Compound, Theory, Remark, Result
"LuS (100) (Fm3̄m) contact to InVO₄ (010) (Cmcm), lattice match 2", r2SCAN+rVV10 with HSE06 band edges, this method failed a lab check: a barrier's change between two metals on one substrate, ΦBn 0.930 eV; ΦBp 3.72 eV
film of a-Zr₀.₈Ga₀.₂O₁.₆₃N₀.₁₈ on 4H-SiC, r2SCAN with hybrid band edges, a learned potential made the glass; this method failed a lab check: barrier for electrons, conduction-band offset ΔEc (barrier for electrons) 0.441 eV
Co₂Si (101) (Pnma) contact to Ca₃PN (110) (Pm3̄m), r2SCAN+rVV10 with HSE06 band edges, this method failed a lab check: a barrier's change between two metals on one substrate, ΦBn 1.54 eV; ΦBp 0.0797 eV
"TiGe₂ (001) (Fddd) contact to FeP₂ (001) (Pnnm), lattice match 3", r2SCAN+rVV10 with HSE06 band edges, this method failed a lab check: a barrier's change between two metals on one substrate, ΦBn 0.870 eV; ΦBp 0.744 eV